Ba3Sn2N2 in P21/m
functional: r²SCAN+rVV10
average Bader charge of Ba: 1.30 e
average Bader charge of Sn: -0.27 e
average Bader charge of N: -1.69 e